We ran PBE+D3 on Si3C5 (P-43m) (-1.5% biaxial strain in the (001) plane) and found that its calculated bandgap energy is 1.27 eV. When As1 Ga2 In3 N4 (Imm2) is calculated with r2SCAN, the mean density of states in a window of roughly ±0.2 eV centred on E$_F$ is 0.122 states/eV per atom. We ran RPBE on O6 Os1 Tc1 (P4/mmm) (under 4 GPa pressure) and found that its V/N is 13.3 A^3/atom. When Ba1 Bi1 Cl1 O2 (Cmcm) (+1% isotropic strain within the (001) plane) is calculated with PET-OMat-S (machine-learned potential), the V/N is 23.6 A^3/atom. When Ga2 O7 Si2 (Fd$\bar{3}$m) (under 6 GPa pressure) is calculated with HSE03, the calculated bandgap energy is 3.29 eV. We ran PBE on Sb2 Zr1 (Fddd) (-1.5% isotropic strain within the (100) plane) and found that its calculated bandgap energy is 0.00 eV. When Hf1 O6 Sr2 Ti1 (P4/mmm) (+3% isotropic strain within the (110) plane) is calculated with PET-OMAD-S (machine-learned potential), the V/N is 13.3 A^3/atom. We ran MACE-MPA-0 (machine-learned potential) on Be1 S2 Zn1 (P3m1) (+1.5% isotropic strain within the (0001) plane) and found that its E$_{strained}$ − E$_{unstrained}$ is 3.862 meV atom⁻¹ and its half-trace of the in-plane stress tensor (compression negative) is 2.335 GPa. We ran PW91 on a sheet of GeBi2Te4 (remark: without LO-TO splitting) and found that its highest optical phonon frequency at Γ is 145 cm⁻¹. When B2 CoAl (under 6 GPa pressure) is calculated with PET-OMAD-S (machine-learned potential) (remark: without LO-TO splitting), the highest optical phonon frequency at Γ is 356 cm⁻¹. When Bi2 Sc2 Se3 (R$\bar{3}$m) is calculated with rev-vdW-DF2, the V/N is 28.2 A^3/atom. When Ta1 W7 (C2/m) is calculated with SevenNet-0 (machine-learned potential), the E$_f$ is -0.13 eV atom⁻¹.